First-principles data

ferroelectric o-phase (Pca21) ZrO2 (001) layer between two grounded Mo (110) contacts, 8 cation planes thick, bcc Mo strained to fit the film, abrupt single-domain model, polarization counted from cubic fluorite, with 1/2 O removed and 1/2 F added for each outermost cation at its top interface, polarized away from the top interface, at the interface that the polarization points toward by r2SCAN+rVV10 (remark: not checked against measurements; the film reconstructed here) -> areal number density of film O to electrode Mo contacts 11.3 per nm², shortest O(film)–Mo(electrode) distance 2.09 Å, average O(film)–Mo(electrode) contact distance 2.16 Å, areal number density of film Zr to electrode Mo contacts 27.5 per nm², shortest Zr(film)–Mo(electrode) distance 2.79 Å, average Zr(film)–Mo(electrode) contact distance 3.23 Å